{"compound": "amorphous Si₃N₄ with 4.3 NH₂ and 4.3 NH per 100 Å² of surface", "system": "reaction N-H* + Ru(tmm)(CO)3 → N-Ru(CO)3(tmm·H)* (Ru(tmm)(CO)3 = tricarbonyl(trimethylenemethane)ruthenium) at a full inhibitor layer of pinacolborane (bound by HBpin + H* → BC6H12O2* + H2; 1.7 per nm²), at a gas pressure of 10 Pa, in a 1.16 nm² simulation cell", "method": "transition-state theory on ωB97M-V//r2SCAN+rVV10", "remark": "not checked against measurements; its edge-sharing tetrahedra may be unusually reactive; one patch of a glass that a learned potential made; the slab has a lower form; with estimated vibrations", "Arrhenius activation energy for reaction from the adsorbed state (250 °C) [eV]": 1.45, "log10 of the first-order rate constant for reaction of the adsorbed species, in s⁻¹, at 250 °C": -0.8, "lg(k_rev/s⁻¹), T = 250 °C": 5.9, "log10 of the forward turnover frequency in s⁻¹ at 250 °C, neglecting the reverse reaction": -9.0}
{"compound": "clean TiN (100) facet", "system": "Mo(CO)6 adsorbed on a full inhibitor layer of iodoethane (bound by EtI → C2H5* + I*; 1.7 per nm²), at a gas pressure of 10 Pa, in a 1.78 nm² simulation cell", "method": "transition-state theory on rev-vdW-DF2//r2SCAN+rVV10", "remark": "not checked against measurements; its electronic state is in doubt; with estimated vibrations", "log10 of the equilibrium fractional coverage by the intact molecule at 250 °C, ignoring reactions": -4.6}
{"compound": "bare ruthenium(0001)", "system": "bis(ethylcyclopentadienyl)ruthenium adsorbed on a full inhibitor layer of butylsilane (bound by SiH3(nBu) → SiC4H10* + H2; 6.3 per nm²), surface cell area 1.57 nm²", "method": "r2SCAN+rVV10", "remark": "not checked against measurements; the reference layer relaxed to a lower form", "E_ads of the molecule (negative = bound) [eV]": -0.69}
{"compound": "a-SiO₂ with an OH site density of 4.1 sites/nm²", "system": "reaction Ru(PhEt)(Et-chd) → Ru(PhEt)* + Et-chd (Ru(PhEt)(Et-chd) = (1-ethyl-1,4-cyclohexadiene)(ethylbenzene)ruthenium) at a full inhibitor layer of (dimethylamino)trimethylsilane (bound by SiMe3(NMe2) + H* → SiC3H9* + C2H7N; 2.8 per nm²), at a gas pressure of 10 Pa, in a 1.45 nm² simulation cell", "method": "transition-state theory on optB88-vdW//r2SCAN+rVV10", "remark": "not checked against measurements; a higher saddle may lie on the way; crowded by its periodic images; from a constrained structure, not a true saddle; one patch of a glass that a learned potential made; other bonds change too; the constraint may raise the top; the slab has a lower form; the true top may be higher; with estimated vibrations", "log10 of the net rate per site in s⁻¹ at 150 °C, ignoring competing reactions": -38.3, "log10 of the net rate per site in s⁻¹ at 250 °C, ignoring competing reactions": -31.4, "log10 of the net rate per site in s⁻¹ at 350 °C, ignoring competing reactions": -26.7}
{"compound": "a-HfO₂ with an OH site density of 6.7 sites/nm²", "system": "reaction O-H* + Hf(NO3)4 → O-Hf(NO3)3* + HNO3 at a full inhibitor layer of aniline (bound by aniline + OH* → C6H6N* + H2O; 4.2 per nm²), surface cell area 1.19 nm²", "method": "optB88-vdW//r2SCAN+rVV10", "remark": "not checked against measurements; a surface atom is drawn up, over an unknown barrier; one patch of a glass that a learned potential made", "reaction energy from the separated reactants to the separated products [eV]": 1.87}
{"compound": "bare molybdenum(110)", "system": "Mo(CO)6 adsorbed on a full inhibitor layer of diethyl sulfide (bound by Et2S → C2H5S* + C2H5*; 2.6 per nm²), surface cell area 1.54 nm²", "method": "transition-state theory on optB88-vdW//r2SCAN+rVV10", "remark": "not checked against measurements; with estimated vibrations", "activation energy of non-dissociative desorption at 250 °C (Arrhenius) [eV]": 0.55, "log10 of the molecular desorption rate constant in s⁻¹ at 150 °C": 9.9, "log10 of the molecular desorption rate constant in s⁻¹ at 250 °C": 11.2, "log10 of the molecular desorption rate constant in s⁻¹ at 350 °C": 12.0}
{"compound": "bare copper(111)", "system": "reaction Ir(MeCp)(chd) → C12H14Ir* + H* (by C-H scission; Ir(MeCp)(chd) = (1,3-cyclohexadiene)(methylcyclopentadienyl)iridium), at a gas pressure of 10 Pa, in a 0.88 nm² simulation cell", "method": "transition-state theory on optB88-vdW//r2SCAN+rVV10", "remark": "r2SCAN+rVV10 missed its lab check on sticking probabilities; assumes that the H is carried off; with estimated vibrations", "log10 of the net rate per site in s⁻¹ at 150 °C, ignoring competing reactions": -3.7, "log10 of the net rate per site in s⁻¹ at 250 °C, ignoring competing reactions": -3.2, "log10 of the net rate per site in s⁻¹ at 350 °C, ignoring competing reactions": -2.8, "log10 of the net rate per site in s⁻¹ at 450 °C, ignoring competing reactions": -2.5}
{"compound": "W(110) with a (2×1) overlayer of 0.5 ML O in threefold hollow sites", "system": "reaction [C2H6N]* + HfCl4 → Cl* + [C2H6N]HfCl3* at a full inhibitor layer of (dimethylamino)trimethylsilane (bound by SiMe3(NMe2) → SiC3H9* + C2H6N*; 1.2 per nm²), surface cell area 1.70 nm²", "method": "optB88-vdW//r2SCAN+rVV10", "remark": "not checked against measurements; a higher saddle may lie on the way; an unconfirmed saddle; other bonds change too", "ETS relative to the separated reactants [eV]": -0.50, "Ea from the adsorbed state [eV]": 1.08}
{"compound": "a-MoO₃ surface (4.1 OH nm⁻²) representing the native oxide of molybdenum", "system": "reaction O-H* + Mo(MeCp)(CO)2(NO) → O-Mo(CO)2(NO)* + MeCpH (Mo(MeCp)(CO)2(NO) = dicarbonyl(methylcyclopentadienyl)(nitrosyl)molybdenum), surface cell area 1.46 nm²", "method": "HSE06-D3(BJ)//r2SCAN+rVV10", "remark": "not checked against measurements; a structure isn't fully relaxed; one patch of a glass that a learned potential made", "reaction energy from the separated reactants to the separated products [eV]": 0.00, "product desorption energy [eV]": 0.98}
{"compound": "bare W-terminated (0001) WC", "system": "tricarbonyl(trimethylenemethane)ruthenium adsorbed on a full inhibitor layer of aniline (bound by aniline → C6H6N* + ½ H2; 3.4 per nm²), less one molecule per cell,, at a gas pressure of 10 Pa, in a 0.88 nm² simulation cell", "method": "transition-state theory on rev-vdW-DF2//r2SCAN+rVV10", "remark": "not checked against measurements; the layer has a lower form; with estimated vibrations", "log10 of the equilibrium fractional coverage by the intact molecule at 250 °C, ignoring reactions": 0.0}
{"compound": "a-Al₂O₃ with an OH site density of 7.2 sites/nm²", "system": "reaction Ru(PhEt)(Et-chd) → Ru(PhEt)* + Et-chd (Ru(PhEt)(Et-chd) = (1-ethyl-1,4-cyclohexadiene)(ethylbenzene)ruthenium), at a gas pressure of 10 Pa, in a 1.11 nm² simulation cell", "method": "transition-state theory on rev-vdW-DF2//r2SCAN+rVV10", "remark": "this method missed its lab check on sticking probabilities; a lower path may exist; an upper limit; from a constrained structure, not a true saddle; one patch of a glass that a learned potential made; the slab has a lower form; with estimated vibrations", "log10 of the net rate per site in s⁻¹ at 150 °C, ignoring competing reactions": -20.6, "log10 of the net rate per site in s⁻¹ at 250 °C, ignoring competing reactions": -17.1}
{"compound": "wurtzite-structure (B4) CoO(0001) with 5.7 bridging OH per nm², standing in for the native oxide of cobalt", "system": "reaction Ru(tmm)(CO)3 → C7H5O3Ru* + H* (by C-H scission, and then H2O leaves to the gas; Ru(tmm)(CO)3 = tricarbonyl(trimethylenemethane)ruthenium) at a full inhibitor layer of butylphosphonic acid (bound by BuPO3H2 → PC4H10O3* + H*; 2.8 per nm²), less one molecule per cell,, at a gas pressure of 10 Pa, in a 1.40 nm² simulation cell", "method": "transition-state theory on optB88-vdW//r2SCAN+rVV10", "remark": "not checked against measurements; from a constrained structure, not a true saddle; the highest top is that of the by-product's leaving; the true top may be higher; this method nearly closes the oxide's gap; with estimated vibrations", "log10 of the first-order rate constant for reaction of the adsorbed species, in s⁻¹, at 250 °C": -5.7}
{"compound": "Cl/Si(100)-(2×1) at one Cl per dimer atom", "system": "bis(cyclopentadienyl)ruthenium adsorbed, surface cell area 1.18 nm²", "method": "transition-state theory on optB88-vdW//r2SCAN+rVV10", "remark": "not checked against measurements", "activation energy of non-dissociative desorption at 250 °C (Arrhenius) [eV]": 0.56, "log10 of the molecular desorption rate constant in s⁻¹ at 150 °C": 9.7, "log10 of the molecular desorption rate constant in s⁻¹ at 250 °C": 11.0, "log10 of the molecular desorption rate constant in s⁻¹ at 350 °C": 11.9, "log10 of the molecular desorption rate constant in s⁻¹ at 450 °C": 12.5}
{"compound": "bare Pt(111)", "system": "tetrakis(dimethylamido)hafnium adsorbed on a full inhibitor layer of pyridine (bound by pyridine → C5H4N* + ½ H2; 4.2 per nm²), less one molecule per cell,, 1.67 nm² cell", "method": "transition-state theory on r2SCAN+rVV10", "remark": "not checked against measurements; with estimated vibrations", "activation energy of non-dissociative desorption at 250 °C (Arrhenius) [eV]": 0.87, "lg(A/s⁻¹) for desorption of the undissociated molecule, T = 250 °C": 19.1, "log10 of the molecular desorption rate constant in s⁻¹ at 150 °C": 8.8, "log10 of the molecular desorption rate constant in s⁻¹ at 250 °C": 10.8, "log10 of the molecular desorption rate constant in s⁻¹ at 350 °C": 12.1}